Simulation summary

With DFT (PBE), we obtain for a film with its surfaces parallel to the (110) planes of niobium (approx. thickness 12 Å, Fe instead of the outermost Nb) a magnetic moment of 0.93 Bohr magnetons per atom.

With DFT (PBEsol), we obtain for the (100) surface of Ni3Fe (I4/mmm) (5.2 Å film) a magnetic moment of 1.26 Bohr magnetons per atom.

With DFT (PBE), we obtain for a (010)-oriented surface of sodium copper oxide Na2CuO2 (Immm) (slab thickness = 6.8 Å) a magnetic moment of 0.15 Bohr magnetons per atom.

Calculations on the (10-10) surface of MnFeTe2 (P-3m1) (10.6 Å film) with DFT-LDA yield a magnetic moment of 1.16 Bohr magnetons per atom.

With HSE06 hybrid DFT, we obtain for Mn2P2As3BrCl2 (Cm) a magnetic moment of 0.87 Bohr magnetons per atom.

With LDA+U, we obtain for the manganese zirconium oxide MnZrO3 (R3c) (remark: not the ground state) a magnetic moment of 1.00 Bohr magnetons per atom.

Calculations on a (10-10)-oriented surface of manganese cobalt sulfide MnCoS2 (P-3m1) (slab thickness = 8.5 Å) with DFT (PBE) yield a magnetic moment of 0.56 Bohr magnetons per atom.

Calculations on the bcc iron(001) surface (Im-3m) (slab thickness = 5.7 Å) with DFT-LDA yield a magnetic moment of 2.66 Bohr magnetons per atom.